Computed values

Crystal  Space group  Case  Method  Remark  Work function [eV]  observed
Co  Fm-3m  (110) surface, 3.7 Å film  DFT-LDA  -  4.20  Co (fcc, Fm-3m): work function = 5 eV
C3 Ta2 V1  Immm  (001) slab, 13.8-Å-thick slab  DFT (PBE)  -  4.13  -
VSi2 (vanadium disilicide)  -  (0001) thin film, ~8 Å thick, outermost V replaced by Nb  PW91  -  3.70  -
Bi1 Sb1 Te3  R3m  freestanding sheet, N = 2 layers  LDA+SOC  -  5.08  -
O3-lithium cobalt dioxide  -  (11-20) slab, 8.4-Å-thick slab  RPBE  -  4.04  LiCoO2 (R-3m): work function = 4.36 eV (p-type)
N1 P1 Ti2  R-3m  (11-20) slab, 4.8-Å-thick slab  DFT-LDA  -  4.48  -
As2 Ba1 Cr2  I4/mmm  (101) slab, 7.6-Å-thick slab  DFT (PBEsol)  not the ground state; doubtful  3.56  -
Bi5 Sb1 Te9  -  neutral antisite Bi on the Te sublattice (site 7 of 9) in a sheet, 30 atoms/cell  DFT (PBEsol)  doubtful  5.23  -
Au1 In4  Ccce  (001) slab, 6.4-Å-thick slab  PBE+D3(BJ)  -  3.96  -
O2 Ti3  R-3c  (10-11) slab, 4.2-Å-thick slab  DFT (PBE)  -  2.87  -
PtAg3Cu4  R3m  (11-20) surface, 4.1 Å film  DFT-LDA  -  4.73  -
Th3Si2  P4/mbm  (101) surface, 5.4 Å film  DFT (PBEsol)  -  3.23  -